Computed values

Calculations on HgNa₂GeO₄ in No. 25 (external pressure of 4.5 GPa) with PBE0 yield a calculated band gap of 1.8 eV.

Calculations on Sn₂CdMgP₄ in No. 82 (biaxially strained by +3% in the (001) plane) with PET-OMat-S (machine-learned potential) yield an energy relative to the unstrained cell of 10.02 meV/atom and a mean in-plane stress, positive in tension of 1.999 GPa.

Calculations on Al₄As₃Sb in No. 160 (biaxially strained by +2.4% in the (101̄0) plane) with mBJ yield a hole mass (harmonic mean over directions) of 0.299 m_e.

Calculations on WC-type niobium nitride (external pressure of 12 GPa) with DFT-r2SCAN yield a density of states within about 0.2 eV of the Fermi level of 0.089 states/eV per atom.

With DFT-PBEsol, we obtain for a 2D slab of TaSeS (remark: doubtful) a work function of 5.6 eV.

With DFT-PBEsol, we obtain for GeSiO₄ in No. 65 a lowest optical phonon at the zone centre (negative if imaginary) of 179.0 cm⁻¹ and a mean electronic relative permittivity of 3.928.

With DFT-PBEsol, we obtain for NiRuGeSi in No. 4 (-0.5% axial strain in the [010] direction) a volume of 13 Å³/atom.

With vdW-DF-cx, we obtain for HfGe3O8 in Immm a calculated smallest direct gap of 1.134 eV.